hexagonal Ba3AgHgSb3(0001) surface (P-6) by r2SCAN → surface formation energy 0.62 J/m2
cubic LiAgGe2Cl6(111) surface (Pa-3) by r2SCAN (remark: perhaps lowered by a distortion) → surface formation energy 0.13 J/m2
tetragonal TlBiSe2 (thallium bismuth selenide) (P4/mmm), (111)-oriented surface by r2SCAN+rVV10 (remark: perhaps lowered by a distortion) → surface formation energy 0.23 J/m2
orthorhombic Cs2LiVO4(010) surface (Cmc21) by r2SCAN → surface formation energy 0.16 J/m2
orthorhombic BaCu4Te2(130) surface (Cmmm) by PBEsol → surface formation energy 0.44 J/m2
trigonal TiFe4Co2Al2Si3(10-13) surface (P-3m1), treated as non-magnetic by r2SCAN → surface formation energy 2.63 J/m2
rhombohedral BaFe3PtSb12(12-32) surface (R-3), treated as non-magnetic by r2SCAN → surface formation energy 1.04 J/m2
rhombohedral PtSnS3(10-17) surface (R-3) by r2SCAN+rVV10 → surface formation energy 0.25 J/m2
orthorhombic Hf2O(100) surface (Pnnm) by r2SCAN → surface formation energy 1.91 J/m2
NiAs-type FeN (P63/mmc), (21-30) surface by r2SCAN (remark: perhaps lowered by a distortion) → surface formation energy 1.42 J/m2
rhombohedral Ba2SnSbN(11-20) surface (R3m) by r2SCAN+rVV10 → surface formation energy 0.67 J/m2
tetragonal Cu2Be7SnTe10(111) surface (P-421m) by r2SCAN (remark: may be polar) → surface formation energy 0.41 J/m2
MnTaTe (F-43m), (331) surface, no spin by r2SCAN+rVV10 (remark: may be polar) → surface formation energy 2.19 J/m2
monoclinic LaSeS(100) surface (P21/c) by r2SCAN → surface formation energy 0.62 J/m2
CdZnSbAs (P21/c), (001) surface by r2SCAN → surface formation energy 0.40 J/m2
tetragonal Nd2NiRh3Ge4(102) surface (P-4m2), treated as non-magnetic by r2SCAN → surface formation energy 1.36 J/m2